Within hybrid DFT (HSE06), TaSi (Pnma) (uniaxial [001] strain of -1%) is found to have a density of states within about 0.2 eV of the Fermi energy of 0.408 states/eV per atom, a strain-induced change in total energy of 1.799 meV per atom and a uniaxial tensile stress (negative in compression) of -3.782 GPa.

Within BEEF-vdW, WMo$_{2}$C$_{3}$ (Cm) is found to have a density of states within about 0.2 eV of the Fermi energy of 0.198 states/eV per atom.

Ge$_{3}$S$_{2}$SeTe$_{3}$ (R3) was studied in hybrid DFT (HSE06), where its density of states within about 0.2 eV of the Fermi energy equals 0.386 states/eV per atom.

Au2As (Fm-3m) was studied in DFT (r2SCAN), where its density of states within about 0.2 eV of the Fermi energy equals 0.305 states/eV per atom, its mean Fermi velocity ⟨v$_{F}$⟩ equals 8.128 10⁵ m/s, its Hill shear modulus equals 9.54 GPa, its polycrystalline Young's modulus (Hill) equals 27.78 GPa, its elastic stiffness constant C$_{11}$ equals 114.2 GPa and its elastic stiffness constant C$_{12}$ equals 101.0 GPa.

η-Ti$_{3}$N$_{2}$ (R$\bar{3}$m) (at p = 4.5 GPa) was studied in DFT (r2SCAN), where its density of states within about 0.2 eV of the Fermi energy equals 0.395 states/eV per atom.

Within MS2, NbNi$_{3}$ (Pm$\bar{3}$m) is found to have a density of states within about 0.2 eV of the Fermi energy of 1.407 states/eV per atom, a mean Fermi velocity ⟨v$_{F}$⟩ of 1.699 10⁵ m/s, a near-E$_{F}$ spin polarization of 65.84 % and a maximum local spin moment of 0.421 μB.

Sc$_{2}$MnAuC (P4/mmm) was studied in PBEsol+SOC (remark: not the ground state), where its density of states within about 0.2 eV of the Fermi energy equals 0.712 states/eV per atom, its maximum local spin moment equals 2.652 μB and its magnitude of the largest atomic orbital magnetic moment equals 0.036 μB.

Li3Te (Pm-3m) was studied in DFT (LDA), where its density of states within about 0.2 eV of the Fermi energy equals 0.162 states/eV per atom.

L1₁-ordered PtCu was studied in optPBE-vdW, where its density of states within about 0.2 eV of the Fermi energy equals 0.439 states/eV per atom, its mean Fermi velocity ⟨v$_{F}$⟩ equals 7.240 10⁵ m/s, its direction-averaged Drude plasma frequency equals 6.794 eV, its ω$_{p}$ (basal plane) equals 7.600 eV, its c-axis Drude plasma frequency equals 4.790 eV and its product of resistivity and electron mean free path, averaged over directions equals 8.500 10⁻¹⁶ Ω m².

Within hybrid DFT (HSE06), TiZr3 (Pmm2) is found to have a density of states within about 0.2 eV of the Fermi energy of 0.613 states/eV per atom.

Within DFT (PBEsol), Hf4N (Pm-3m) (-1.5% uniaxial strain along [001]) is found to have a density of states within about 0.2 eV of the Fermi energy of 0.845 states/eV per atom, a strain-induced change in total energy of 2.452 meV per atom and a uniaxial tensile stress (negative in compression) of -3.051 GPa.

Within hybrid DFT (HSE06), Ca$_{2}$MoCuN$_{2}$ (Pmmm) is found to have a density of states within about 0.2 eV of the Fermi energy of 0.281 states/eV per atom, a near-E$_{F}$ spin polarization of -33.28 % and a maximum local spin moment of 1.497 μB.